Relaxed structures from a DFT study of CH3OH adsorbed on Ru(0001) precovered with 2.9 tmm per nm²

They can include metastable forms and reference structures, such as a clean host or a free molecule. Learned potentials proposed many of the starting structures, and made any amorphous part.

A slab (C13H22ORu64), relaxed in rev-vdW-DF2 with the first 32 atoms held:
100
Lattice="10.8425 0 0 -5.4212 9.3898 0 0 0 25" pbc="T T F"
Ru 0 1.565 6
Ru 2.711 1.565 6
Ru 5.421 1.565 6
Ru 8.132 1.565 6
Ru -1.355 3.912 6
Ru 1.355 3.912 6
Ru 4.066 3.912 6
Ru 6.777 3.912 6
Ru -2.711 6.26 6
Ru 0 6.26 6
Ru 2.711 6.26 6
Ru 5.421 6.26 6
Ru -4.066 8.607 6
Ru -1.355 8.607 6
Ru 1.355 8.607 6
Ru 4.066 8.607 6
Ru 1.355 0.783 8.138
Ru 4.066 0.783 8.138
Ru 6.777 0.783 8.138
Ru 9.487 0.783 8.138
Ru 0 3.13 8.138
Ru 2.711 3.13 8.138
Ru 5.421 3.13 8.138
Ru 8.132 3.13 8.138
Ru -1.355 5.477 8.138
Ru 1.355 5.477 8.138
Ru 4.066 5.477 8.138
Ru 6.777 5.477 8.138
Ru -2.711 7.825 8.138
Ru 0 7.825 8.138
Ru 2.711 7.825 8.138
Ru 5.421 7.825 8.138
Ru 0 1.572 10.261
Ru 2.717 1.567 10.257
Ru 5.42 1.568 10.259
Ru 8.139 1.567 10.257
Ru -1.35 3.894 10.253
Ru 1.355 3.907 10.277
Ru 4.071 3.905 10.261
Ru 6.785 3.905 10.277
Ru -2.715 6.268 10.257
Ru 0.015 6.269 10.253
Ru 2.721 6.266 10.278
Ru 5.423 6.264 10.282
Ru -4.063 8.602 10.278
Ru -1.351 8.609 10.274
Ru 1.363 8.605 10.279
Ru 4.071 8.612 10.257
Ru 1.346 0.797 12.299
Ru 6.787 0.795 12.301
Ru 1.389 5.473 12.306
Ru 4.066 5.47 12.305
Ru 6.753 5.456 12.318
Ru -1.347 5.554 12.326
Ru -2.728 7.832 12.308
Ru 0.022 7.836 12.306
Ru 4.06 0.742 12.355
Ru 9.488 0.803 12.373
Ru 2.694 3.122 12.362
Ru 5.428 3.118 12.364
Ru 0.003 3.189 12.371
Ru 8.122 3.187 12.36
Ru 2.708 7.824 12.378
Ru 5.429 7.821 12.376
C -0.149 4.018 14.407
C 8.161 4.116 14.352
C -1.386 4.809 14.414
C -1.337 6.243 14.445
C 9.49 0.58 14.524
C 4.03 0.739 14.523
C 4.037 2.185 14.507
C 2.79 2.923 14.515
C 5.291 2.913 14.511
C 4.067 8.513 14.521
H 7.315 4.779 14.629
C 2.806 7.795 14.552
C 5.329 7.796 14.55
H 0.726 4.604 14.736
H -0.405 6.718 14.779
H -2.245 6.777 14.756
H 3.106 0.278 14.898
H 4.936 0.258 14.909
H -0.438 1.023 14.938
H 8.579 1.03 14.937
H 6.153 2.337 14.869
H 1.926 2.359 14.889
H 8.099 3.187 14.942
H 5.237 3.919 14.95
H 2.867 6.765 14.927
H 5.275 6.77 14.934
H -0.206 3.076 14.974
H 2.854 3.929 14.952
H -4.67 8.358 14.969
H 1.964 8.354 14.976
O 6.683 0.6 16.718
H 6.033 1.295 16.916
H 3.033 9.266 17.41
C 7.738 0.662 17.68
H 8.261 1.634 17.655
H 7.373 0.473 18.703

A slab (C13H22ORu64), relaxed in rev-vdW-DF2 with the first 32 atoms held:
100
Lattice="10.8425 0 0 -5.4212 9.3898 0 0 0 25" pbc="T T F"
Ru 0 1.565 6
Ru 2.711 1.565 6
Ru 5.421 1.565 6
Ru 8.132 1.565 6
Ru -1.355 3.912 6
Ru 1.355 3.912 6
Ru 4.066 3.912 6
Ru 6.777 3.912 6
Ru -2.711 6.26 6
Ru 0 6.26 6
Ru 2.711 6.26 6
Ru 5.421 6.26 6
Ru -4.066 8.607 6
Ru -1.355 8.607 6
Ru 1.355 8.607 6
Ru 4.066 8.607 6
Ru 1.355 0.783 8.138
Ru 4.066 0.783 8.138
Ru 6.777 0.783 8.138
Ru 9.487 0.783 8.138
Ru 0 3.13 8.138
Ru 2.711 3.13 8.138
Ru 5.421 3.13 8.138
Ru 8.132 3.13 8.138
Ru -1.355 5.477 8.138
Ru 1.355 5.477 8.138
Ru 4.066 5.477 8.138
Ru 6.777 5.477 8.138
Ru -2.711 7.825 8.138
Ru 0 7.825 8.138
Ru 2.711 7.825 8.138
Ru 5.421 7.825 8.138
Ru 2.715 6.23 10.246
Ru 1.337 8.619 10.249
Ru 4.094 8.618 10.246
Ru 0.009 1.562 10.279
Ru 2.716 1.563 10.264
Ru 5.425 1.561 10.277
Ru 8.136 1.567 10.278
Ru -1.355 3.912 10.262
Ru 1.362 3.906 10.279
Ru 4.069 3.908 10.279
Ru 6.785 3.909 10.261
Ru -2.704 6.253 10.261
Ru 0.002 6.256 10.277
Ru 5.43 6.255 10.278
Ru -4.06 8.606 10.279
Ru -1.35 8.606 10.277
Ru 2.715 7.824 12.247
Ru 6.802 0.797 12.337
Ru 9.471 0.795 12.329
Ru 0.003 3.13 12.306
Ru 5.425 3.126 12.308
Ru 1.334 5.486 12.331
Ru 4.09 5.49 12.332
Ru -2.71 7.822 12.306
Ru 0.004 7.794 12.335
Ru 5.427 7.797 12.331
Ru 1.345 0.777 12.385
Ru 4.076 0.769 12.378
Ru 2.718 3.14 12.386
Ru 8.138 3.118 12.368
Ru -1.344 5.484 12.368
Ru 6.768 5.478 12.365
C 1.439 7.091 14.226
C 3.966 7.085 14.234
C 2.709 9.275 14.218
C 2.705 7.817 14.343
C 3.935 0.789 14.546
C 2.699 1.552 14.534
C 8.161 3.243 14.528
C 8.133 4.69 14.519
C -1.469 5.44 14.526
C 6.864 5.392 14.526
H 7.234 0.403 14.614
H 9.049 0.386 14.587
C 1.421 0.861 14.556
C 2.742 3.006 14.556
H 3.948 6.044 14.614
H 1.453 6.05 14.609
H 0.547 7.631 14.605
H 4.86 7.622 14.611
H 7.27 2.757 14.946
H 9.089 2.804 14.919
H 6.019 4.811 14.919
H -0.606 4.899 14.937
H 6.901 6.41 14.937
H -1.55 6.462 14.922
H -1.588 9.155 14.929
H 4.807 1.307 14.961
H 0.585 1.449 14.954
H 3.674 3.431 14.95
H 1.851 3.487 14.977
H -3.967 9.236 14.97
O 6.475 1.146 16.953
H -0.101 8.774 17.015
H 1.677 8.6 17.056
H 5.734 1.698 17.25
C 0.834 9.202 17.418
H 0.808 9.149 18.519

A slab (C13H22ORu64), relaxed in rev-vdW-DF2 with the first 32 atoms held:
100
Lattice="10.8425 0 0 -5.4212 9.3898 0 0 0 25" pbc="T T F"
Ru 0 1.565 6
Ru 2.711 1.565 6
Ru 5.421 1.565 6
Ru 8.132 1.565 6
Ru -1.355 3.912 6
Ru 1.355 3.912 6
Ru 4.066 3.912 6
Ru 6.777 3.912 6
Ru -2.711 6.26 6
Ru 0 6.26 6
Ru 2.711 6.26 6
Ru 5.421 6.26 6
Ru -4.066 8.607 6
Ru -1.355 8.607 6
Ru 1.355 8.607 6
Ru 4.066 8.607 6
Ru 1.355 0.783 8.138
Ru 4.066 0.783 8.138
Ru 6.777 0.783 8.138
Ru 9.487 0.783 8.138
Ru 0 3.13 8.138
Ru 2.711 3.13 8.138
Ru 5.421 3.13 8.138
Ru 8.132 3.13 8.138
Ru -1.355 5.477 8.138
Ru 1.355 5.477 8.138
Ru 4.066 5.477 8.138
Ru 6.777 5.477 8.138
Ru -2.711 7.825 8.138
Ru 0 7.825 8.138
Ru 2.711 7.825 8.138
Ru 5.421 7.825 8.138
Ru 0 1.572 10.261
Ru 2.716 1.568 10.258
Ru 5.42 1.569 10.258
Ru 8.139 1.567 10.256
Ru -1.349 3.893 10.252
Ru 1.355 3.907 10.278
Ru 4.072 3.906 10.262
Ru 6.785 3.906 10.277
Ru -2.716 6.269 10.256
Ru 0.017 6.27 10.251
Ru 2.722 6.265 10.28
Ru 5.423 6.264 10.283
Ru -4.064 8.603 10.278
Ru -1.351 8.609 10.274
Ru 1.364 8.605 10.278
Ru 4.071 8.611 10.258
Ru 1.346 0.798 12.3
Ru 6.786 0.795 12.298
Ru 1.389 5.471 12.308
Ru 4.067 5.472 12.308
Ru 6.754 5.453 12.323
Ru -1.346 5.555 12.318
Ru -2.728 7.833 12.308
Ru 0.023 7.837 12.304
Ru 4.059 0.74 12.358
Ru 9.485 0.809 12.376
Ru 2.697 3.123 12.364
Ru 5.43 3.113 12.363
Ru 0.004 3.192 12.371
Ru 8.122 3.189 12.358
Ru 2.708 7.824 12.381
Ru 5.429 7.826 12.376
C 8.156 4.167 14.333
C -0.149 4.066 14.397
C -1.388 4.856 14.404
C -1.339 6.291 14.422
C 9.463 0.61 14.531
C 4.024 0.735 14.526
C 4.042 2.181 14.509
C 2.802 2.93 14.517
C 5.302 2.895 14.51
C 5.338 7.846 14.549
C 4.065 8.544 14.525
H 7.308 4.83 14.612
C 2.818 7.801 14.554
H 0.727 4.654 14.724
H -2.248 6.829 14.727
H -0.407 6.768 14.756
H 3.101 0.278 14.906
H 4.929 0.254 14.918
H 8.545 1.048 14.942
H 6.154 2.31 14.88
H 1.934 2.375 14.894
H 8.086 3.236 14.92
H 5.261 3.907 14.931
H 2.897 6.778 14.941
H -4.668 8.438 14.944
H -0.476 1.07 14.952
H -0.199 3.125 14.968
H 2.877 3.936 14.953
H 5.311 6.83 14.958
H 1.964 8.346 14.976
O 5.904 5.348 16.872
H 6.062 4.399 17.003
H -2.887 5.795 17.054
H -4.05 7.136 17.267
C 6.976 6.075 17.478
H 7 5.935 18.572

A slab (C13H22ORu64), relaxed in rev-vdW-DF2 with the first 32 atoms held:
100
Lattice="10.8425 0 0 -5.4212 9.3898 0 0 0 25" pbc="T T F"
Ru 0 1.565 6
Ru 2.711 1.565 6
Ru 5.421 1.565 6
Ru 8.132 1.565 6
Ru -1.355 3.912 6
Ru 1.355 3.912 6
Ru 4.066 3.912 6
Ru 6.777 3.912 6
Ru -2.711 6.26 6
Ru 0 6.26 6
Ru 2.711 6.26 6
Ru 5.421 6.26 6
Ru -4.066 8.607 6
Ru -1.355 8.607 6
Ru 1.355 8.607 6
Ru 4.066 8.607 6
Ru 1.355 0.783 8.138
Ru 4.066 0.783 8.138
Ru 6.777 0.783 8.138
Ru 9.487 0.783 8.138
Ru 0 3.13 8.138
Ru 2.711 3.13 8.138
Ru 5.421 3.13 8.138
Ru 8.132 3.13 8.138
Ru -1.355 5.477 8.138
Ru 1.355 5.477 8.138
Ru 4.066 5.477 8.138
Ru 6.777 5.477 8.138
Ru -2.711 7.825 8.138
Ru 0 7.825 8.138
Ru 2.711 7.825 8.138
Ru 5.421 7.825 8.138
Ru 2.739 1.573 10.25
Ru -0.018 1.573 10.252
Ru 5.435 1.561 10.275
Ru 8.13 1.562 10.272
Ru -1.352 3.911 10.281
Ru 1.361 3.908 10.267
Ru 4.077 3.913 10.283
Ru 6.784 3.905 10.255
Ru -2.706 6.261 10.272
Ru 0.007 6.266 10.263
Ru 2.714 6.267 10.262
Ru 5.426 6.259 10.273
Ru -4.061 8.581 10.256
Ru -1.341 8.601 10.275
Ru 1.362 8.611 10.273
Ru 4.065 8.602 10.274
Ru 4.064 0.745 12.329
Ru 9.498 0.736 12.334
Ru 1.361 0.788 12.253
Ru 0.02 3.131 12.318
Ru 2.703 3.133 12.315
Ru 1.356 5.434 12.347
Ru -1.373 5.488 12.309
Ru 4.087 5.486 12.309
Ru 6.779 5.509 12.309
Ru -2.696 7.833 12.35
Ru 6.782 0.801 12.389
Ru 5.414 3.172 12.363
Ru 8.156 3.17 12.364
Ru -0.008 7.8 12.38
Ru 2.721 7.799 12.382
Ru 5.411 7.823 12.354
C 0.069 0.005 14.23
C 2.618 0 14.236
C 1.346 2.168 14.224
C 1.346 0.717 14.35
C 6.775 1.188 14.516
C 6.798 2.639 14.499
C 8.073 3.321 14.527
C 5.537 3.352 14.519
C 1.325 5.341 14.505
C 1.331 6.779 14.509
C 0.057 7.478 14.524
C 2.614 7.467 14.522
H 10.032 0.546 14.631
H 3.501 0.577 14.586
H 0.434 2.678 14.588
H 2.26 2.676 14.587
H 5.487 8.35 14.599
H -2.783 8.369 14.665
H 5.587 4.394 14.849
H 6.874 6.492 14.778
H 8.058 4.355 14.891
H 0.403 4.875 14.874
H 2.236 4.864 14.886
H 3.443 6.825 14.855
H -0.783 6.855 14.863
H 5.859 0.782 14.958
H 7.674 0.756 14.969
H 8.893 2.731 14.955
H 4.704 2.804 14.977
H 2.628 8.432 15.031
H 0.056 8.452 15.016
O -3.557 6.469 15.677
H 5.532 5.74 16.594
C 6.274 6.554 16.678
H 5.742 7.522 16.653
H 6.78 6.463 17.648

A slab (C13H22ORu64), relaxed in rev-vdW-DF2 with the first 32 atoms held:
100
Lattice="10.8425 0 0 -5.4212 9.3898 0 0 0 25" pbc="T T F"
Ru 0 1.565 6
Ru 2.711 1.565 6
Ru 5.421 1.565 6
Ru 8.132 1.565 6
Ru -1.355 3.912 6
Ru 1.355 3.912 6
Ru 4.066 3.912 6
Ru 6.777 3.912 6
Ru -2.711 6.26 6
Ru 0 6.26 6
Ru 2.711 6.26 6
Ru 5.421 6.26 6
Ru -4.066 8.607 6
Ru -1.355 8.607 6
Ru 1.355 8.607 6
Ru 4.066 8.607 6
Ru 1.355 0.783 8.138
Ru 4.066 0.783 8.138
Ru 6.777 0.783 8.138
Ru 9.487 0.783 8.138
Ru 0 3.13 8.138
Ru 2.711 3.13 8.138
Ru 5.421 3.13 8.138
Ru 8.132 3.13 8.138
Ru -1.355 5.477 8.138
Ru 1.355 5.477 8.138
Ru 4.066 5.477 8.138
Ru 6.777 5.477 8.138
Ru -2.711 7.825 8.138
Ru 0 7.825 8.138
Ru 2.711 7.825 8.138
Ru 5.421 7.825 8.138
Ru 0.001 1.561 10.258
Ru 2.716 1.569 10.271
Ru 5.427 1.561 10.26
Ru 8.145 1.568 10.281
Ru -1.353 3.917 10.27
Ru 1.358 3.905 10.256
Ru 4.066 3.909 10.262
Ru 6.794 3.92 10.256
Ru 0.003 6.243 10.258
Ru -2.698 6.25 10.264
Ru 2.706 6.254 10.277
Ru 5.434 6.263 10.266
Ru -4.075 8.613 10.26
Ru -1.361 8.612 10.256
Ru 1.363 8.608 10.269
Ru 4.076 8.612 10.28
Ru 4.058 0.779 12.295
Ru 6.8 0.775 12.296
Ru 5.388 3.095 12.338
Ru 0.02 3.16 12.314
Ru 2.688 3.175 12.309
Ru 4.067 5.47 12.301
Ru -2.729 7.807 12.291
Ru 2.709 7.79 12.334
Ru -0.018 7.899 12.341
Ru 1.4 0.806 12.359
Ru 9.509 0.817 12.369
Ru 8.124 3.128 12.374
Ru -1.321 5.522 12.399
Ru 1.408 5.507 12.378
Ru 6.754 5.471 12.37
Ru 5.433 7.816 12.364
C 1.556 6.596 14.272
C 0.165 7.075 14.419
H 2.288 7.445 14.418
C 0.165 0.04 14.495
C 1.476 0.649 14.512
C 9.816 0.856 14.513
C 5.219 2.931 14.506
C 7.729 3.027 14.508
C 6.44 3.689 14.486
C 6.388 5.139 14.481
C -0.949 6.116 14.495
C 5.476 7.992 14.512
C -0.063 8.489 14.476
H 1.319 3.766 14.804
H 5.416 5.532 14.806
H 0.783 9.12 14.778
H -0.866 1.878 14.872
H 5.287 1.898 14.865
H 7.679 1.995 14.866
H 4.329 3.457 14.864
H -1.854 6.565 14.932
H 6.362 7.491 14.908
H 4.545 7.599 14.94
H -1.031 8.84 14.85
H -3.141 9.376 14.858
H 8.946 0.371 14.975
H 1.517 1.645 14.954
H 8.534 3.595 14.988
H -0.688 5.173 14.996
H 7.221 5.619 15.01
H 1.869 5.799 14.958
O 0.978 3.687 15.728
H 2.684 2.732 16.52
C 2.068 3.642 16.644
H 2.727 4.526 16.554
H 1.636 3.635 17.653
